Calculated properties

r2SCAN meta-GGA run on Ca5AuSi2 [Fmmm], Hf substituting for Ca (site 2 of 3), 1 in 20 finished: substitution energy = 0.87 eV